Computed values

formula; space group; method; ⟨d⟩ from the Li site to its 6 NNs [Å]
monoclinic Li2GaScO4; P2/m, No. 10; DFT (r2SCAN); 2.177
monoclinic Li6Au2IBr3; C2, No. 5; DFT (r2SCAN); 2.776
monoclinic RbLiTl2BrCl3; Pm, No. 6; DFT (r2SCAN); 3.055